Simulation summary

Sr2Ru4Si3Ge (Amm2), at 2.5 GPa by MACE-MPA-0 (machine-learned potential) (remark: without LO-TO splitting) => maximum zone-center phonon frequency (no LO-TO splitting) 365 1/cm
ZnCdI4 (P2221) by r²SCAN => calculated direct gap Eg,dir 3.136 eV
Cs3Li3Bi2 (R-3m) by WC (remark: doubtful) => directional harmonic mean hole mass ⟨1/mh*⟩⁻¹ 1.117 m0
Ba2Pd3 (Immm), on the lattice of Sr2Pd3 by PBEsol+SOC => density of states within about 0.2 eV of the Fermi energy 0.291 states/eV per atom
Na2BiH (I4mm) by PET-OMAD-S (machine-learned potential) (remark: without LO-TO splitting) => maximum zone-center phonon frequency (no LO-TO splitting) 1562 1/cm
YSc2In2N5 (Imm2) by PBEsol (remark: doubtful) => static k value 52
BSiAsN4 (R3) by PET-OMat-S (machine-learned potential) => mean atomic volume 13 Å^3/atom
Ti2TaSn (P4/mmm) by RPA@r²SCAN => formation enthalpy -0.3 eV atom⁻¹
Ge3Si4C7 (R3m) by HSE06 => calculated VBM–CBM gap 2.7 eV
In2GaN3 (P-3m1) by LDA => calculated direct gap Eg,dir 0.932 eV
TaSi2 (Fddd) by PBEsol (remark: without LO-TO splitting) => maximum zone-center phonon frequency (no LO-TO splitting) 420 1/cm
YCuSe2 (R-3m) by rev-vdW-DF2 (remark: doubtful: the pseudopotential, basis or grid may have caused an error) => lowest zone-center optical phonon frequency (negative if imaginary) 87.49 1/cm